* gaseous CH2F, name: fluoromethyl radical: ωB97X-D3(BJ) net atomic charge of carbon in the Hirshfeld scheme -0.02 e, Hirshfeld charge on each H atom 0.06 e, net atomic charge of fluorine in the Hirshfeld scheme -0.09 e, Hirshfeld spin density on C 0.76, unpaired spin population on each hydrogen from Hirshfeld analysis 0.05, Hirshfeld spin density on F 0.14
* gaseous CHClI2, name: chlorodiiodomethane: ωB97X-D3(BJ) net atomic charge of carbon in the Hirshfeld scheme -0.09 e, net atomic charge of hydrogen in the Hirshfeld scheme 0.07 e, net atomic charge of chlorine in the Hirshfeld scheme -0.03 e, Hirshfeld charge on each I atom 0.02 e